Computed values

Q: What does HSEsol give for intermetallic La4RhZn3 (Pmm2)?
A: The density of electronic states g(E) within roughly 0.2 eV on either side of the Fermi level is 0.688 states/eV per atom.

Q: What does DFT (PBEsol) give for SrMg6As2 (strontium magnesium arsenide) (P4/mmm) (under 3 GPa) (remark: doubtful)?
A: The density of electronic states g(E) within roughly 0.2 eV on either side of the Fermi level is 0.378 states/eV per atom.

Task: estimate the r2SCAN meta-GGA result for Si2SnGe (C2/m) (remark: doubtful: a label or description may not fit the structure that was computed).
Answer: density of electronic states g(E) within roughly 0.2 eV on either side of the Fermi level 0.453 states/eV per atom

Task: estimate the r2SCAN meta-GGA result for intermetallic Sr2Ir (Fm-3m).
Answer: density of electronic states g(E) within roughly 0.2 eV on either side of the Fermi level 0.887 states/eV per atom and average Fermi velocity 3.568 10⁵ m/s

Q: What does AM05 give for Zr2BiAs (zirconium bismuth arsenide) (R-3m)?
A: The density of electronic states g(E) within roughly 0.2 eV on either side of the Fermi level is 0.445 states/eV per atom, the average Fermi velocity is 3.742 10⁵ m/s, the modulus of rigidity (Hill average) is 51.03 GPa, the aggregate Young's modulus Y (VRH) is 131.5 GPa, the c11 is 164.2 GPa and the c12 is 59.45 GPa.

Task: estimate the MS-PBEl result for Co3Sb (Pm-3m).
Answer: density of electronic states g(E) within roughly 0.2 eV on either side of the Fermi level 0.358 states/eV per atom and average Fermi velocity 1.980 10⁵ m/s

Task: estimate the BLYP result for rhombohedral perovskite NiLaO3 (-1.5% equibiaxial strain in (0001)).
Answer: density of electronic states g(E) within roughly 0.2 eV on either side of the Fermi level 0.331 states/eV per atom

Q: What does r2SCAN+rVV10 give for V3NbFe2 (P4/mmm) (remark: doubtful)?
A: The density of electronic states g(E) within roughly 0.2 eV on either side of the Fermi level is 0.791 states/eV per atom, the spin polarisation in the vicinity of the Fermi level is 22.02 % and the max. atomic spin moment ms is 2.491 μ_B.

Q: What does SCAN give for intermetallic Ir2CuAl4 (R-3m) (+1.5% equibiaxial strain in (0001))?
A: The density of electronic states g(E) within roughly 0.2 eV on either side of the Fermi level is 0.241 states/eV per atom.

Task: estimate the SOGGA result for intermetallic RuIr6Ni (P4/mmm).
Answer: density of electronic states g(E) within roughly 0.2 eV on either side of the Fermi level 1.009 states/eV per atom

Q: What does HSE06 hybrid DFT give for intermetallic UCuGa (P-62m) (remark: doubtful: it relaxed to a cell whose proportions differ from the given one's by over 8%)?
A: The density of electronic states g(E) within roughly 0.2 eV on either side of the Fermi level is 0.356 states/eV per atom, the spin polarisation in the vicinity of the Fermi level is 22.21 % and the max. atomic spin moment ms is 2.341 μ_B.

Q: What does r2SCAN meta-GGA give for GdVO3 (gadolinium vanadium oxide) (Pm-3m) (at the lattice parameters of PrVO3)?
A: The density of electronic states g(E) within roughly 0.2 eV on either side of the Fermi level is 1.535 states/eV per atom and the spin polarisation in the vicinity of the Fermi level is -19.48 %.

Task: estimate the DFT-LDA result for intermetallic AlGa (R-3m) (-1% equibiaxial strain in (0001)).
Answer: density of electronic states g(E) within roughly 0.2 eV on either side of the Fermi level 0.396 states/eV per atom and average Fermi velocity 14.02 10⁵ m/s

Q: What does r2SCAN meta-GGA give for RuO2 (P42/mnm) (+2.25% shear strain between [100] and [001])?
A: The density of electronic states g(E) within roughly 0.2 eV on either side of the Fermi level is 0.509 states/eV per atom, the strain-induced change in total energy is 2.003 meV atom⁻¹ and the shearing stress is 2.737 GPa.

Q: What does HISS give for NiMn4C2As (P-6m2) (+0.8% equibiaxial strain in (11-20))?
A: The density of electronic states g(E) within roughly 0.2 eV on either side of the Fermi level is 0.355 states/eV per atom, the spin polarisation in the vicinity of the Fermi level is -29.23 % and the max. atomic spin moment ms is 3.096 μ_B.

Q: What does DFT (PBEsol) give for intermetallic NiAgRu3 (Cm)?
A: The density of electronic states g(E) within roughly 0.2 eV on either side of the Fermi level is 1.145 states/eV per atom.

Q: What does r2SCAN meta-GGA give for intermetallic FeRh2Al3 (P4/mmm) (under +5.4% shear between [100] and [001])?
A: The density of electronic states g(E) within roughly 0.2 eV on either side of the Fermi level is 0.356 states/eV per atom, the strain-induced change in total energy is 15.42 meV atom⁻¹ and the shearing stress is 7.230 GPa.

Q: What does DFT-LDA give for intermetallic CoPd7 (I4/mmm)?
A: The density of electronic states g(E) within roughly 0.2 eV on either side of the Fermi level is 1.536 states/eV per atom, the spin polarisation in the vicinity of the Fermi level is -40.83 % and the max. atomic spin moment ms is 2.036 μ_B.

Q: What does WC give for BaAg2MnTe4 (barium silver manganese telluride) (I222)?
A: The density of electronic states g(E) within roughly 0.2 eV on either side of the Fermi level is 0.350 states/eV per atom, the spin polarisation in the vicinity of the Fermi level is 58.08 % and the max. atomic spin moment ms is 3.335 μ_B.

Q: What does PBEsol+SOC give for Zn3CuO4 (zinc copper oxide) (P-43m) (remark: doubtful: the average over energy may be far from the value at the Fermi level itself, and can even change the other way)?
A: The density of electronic states g(E) within roughly 0.2 eV on either side of the Fermi level is 0.609 states/eV per atom.

Task: estimate the DFT-LDA result for intermetallic Hf3FeIr2 (P4/mmm) (-1.2% equibiaxial strain in (001)) (remark: doubtful).
Answer: density of electronic states g(E) within roughly 0.2 eV on either side of the Fermi level 0.888 states/eV per atom

Q: What does HSE03 give for orthorhombic tungsten monoboride (-1.2% equibiaxial strain in (001))?
A: The density of electronic states g(E) within roughly 0.2 eV on either side of the Fermi level is 0.317 states/eV per atom, the average Fermi velocity is 7.984 10⁵ m/s, the strain-induced change in total energy is 6.424 meV atom⁻¹ and the average in-plane normal stress (+ tensile, − compressive) is -8.331 GPa.

Task: estimate the LAK result for intermetallic Co7Pt (Fmm2).
Answer: density of electronic states g(E) within roughly 0.2 eV on either side of the Fermi level 0.671 states/eV per atom, spin polarisation in the vicinity of the Fermi level -65.33 % and max. atomic spin moment ms 1.953 μ_B

Task: estimate the TPSS result for intermetallic TaPdHg2 (P4/mmm).
Answer: density of electronic states g(E) within roughly 0.2 eV on either side of the Fermi level 1.088 states/eV per atom and average Fermi velocity 3.159 10⁵ m/s